At the PBEsol level, O at the N position (O$_\text{N}$) in GaAlNSb (Cc, No. 9) (1 in every 8 substituted) shows a calculated energy of the lowest unoccupied state relative to the highest occupied state of 0.000 eV.
According to LDA, Na at the Ca position (Na$_\text{Ca}$) in antiperovskite Ca$_3$SnO (Pm$\bar{3}$m, No. 221) (doped with 16.7% sodium) has a calculated energy of the lowest unoccupied state relative to the highest occupied state of 0.000 eV.
At the HSE06 level, W at the Hf position (W$_\text{Hf}$) in HfPdSi (Pnma, No. 62) (doped with 25% tungsten) shows a calculated energy of the lowest unoccupied state relative to the highest occupied state of 0.000 eV.
At the r2SCAN level, Te at the Sb position (Te$_\text{Sb}$) (next to 4 Ga) in InGa$_4$As$_2$Sb$_3$ (I$\bar{4}$m2, No. 119) (1 in every 15 substituted) shows a calculated energy of the lowest unoccupied state relative to the highest occupied state of 0.000 eV.
At the HSE06 level, Cr substituting for V in V2CdCl6 (C2/m) (1 in 6) (remark: not the ground state) shows a calculated energy of the lowest unoccupied state relative to the highest occupied state of 2.732 eV, a total magnetization of the cell of 19 μB and a maximum atom-resolved spin moment of 3.630 μB.
According to PBEsol, In substituting for Hg in Ag2HgSiS4 (I-42m) (1 in 4) has a calculated energy of the lowest unoccupied state relative to the highest occupied state of 0.000 eV.
At the PBEsol level, a neutral native Se interstitial (Se$_\text{i}$) in ordered Hg$_{0.4}$Zn$_{0.6}$Se (Cm, No. 8) (30-atom host supercell) shows a calculated energy of the lowest unoccupied state relative to the highest occupied state of 0.000 eV.
According to r2SCAN+D3(BJ), H at the O position (H$_\text{O}$) (site 2 of 2) in YBiV$_2$O$_8$ (I$\bar{4}$m2, No. 119) (doped with 4.17% hydrogen) has a calculated energy of the lowest unoccupied state relative to the highest occupied state of 0.854 eV.